Simulation summary

According to hybrid DFT (HSE06), Cr substituting for Al in rhombohedral BiAlO3 (R3c) (1 in 8) has a length of lattice vector a of 5.384 Å, a c lattice constant of 13.41 Å, a mean distance between the dopant and its 6 nearest neighbours of 1.977 Å and a ΔV_atom/V_atom of 0.931 %.
At the MS-PBEl level, a (100)-oriented surface of GaIn₅Mg₄ (P1̄) (d_slab = 10.2 Å) shows an average DOS within approximately ±0.2 eV of the Fermi level of 0.459 states/eV per atom.
At the DFT (PBEsol) level, a neutral molybdenum vacancy (site 3 of 4) in Pt₃Mo₇W₂ (Pm) (24 atoms per supercell) shows an average DOS within approximately ±0.4 eV of the Fermi level of 0.875 states/eV per atom.
According to optPBE-vdW, CoNi3 (P4/mmm) has a magnetic moment of 0.87 μB per atom. Experiment gives Co0.25Ni0.75 (alloy, fcc, Fm-3m) a saturation moment per atom of 0.876 μB (298 K).
At the GAM level, AlIrMo (Imma) shows a minimum optical phonon frequency ω_min at the Γ point (imaginary modes negative) of -69.35 cm⁻¹.
At the PBEsol+DMFT level, CrIrPt2 (P4/mmm) shows a largest persistent d-electron local moment in the paramagnet of 2.510 μB and a largest instantaneous d-electron local moment of 3.065 μB.
According to HSE06+D3(BJ), a 2D sheet of VMo₃Se₇Te (Cm) (2L) (remark: doubtful) has a work function φ of 5.73 eV.
According to DFT (r2SCAN), a (110)-oriented surface of Zn₄CaSr₅ (P4/mmm) (d_slab = 10.9 Å) has a surface energy of 0.56 J m⁻².
At the DFT (r2SCAN) level, neutral hafnium on the silver site in Sn₃AgHf₅ (P6₃/mcm) (36 atoms per supercell) shows an average displacement of first-nearest-neighbor atoms away from the defect site of 0.089 Å and a displacement d_max of the most displaced host atom of 0.149 Å.
At the rVV10 level, a 2D sheet of RhBr₃ (C2/m) (number of layers: 1) shows an ionization energy of 6.25 eV.
At the DFT (r2SCAN) level, Ga₃YAs₄ (Pmm2) shows a length of lattice vector a of 4.099 Å, a length of lattice vector b of 8.394 Å, a c lattice constant of 5.912 Å, a mass per unit volume of 4.879 g/cm³, an average nearest-neighbor distance of 2.503 Å and an average distance from As to its 3 nearest neighbors of 2.504 Å.
At the hybrid DFT (HSE06) level, a (100)-oriented surface of Zn₆S₅Te (C2) (d_slab = 5.8 Å) shows an E_vac − E_CBM of 3.23 eV.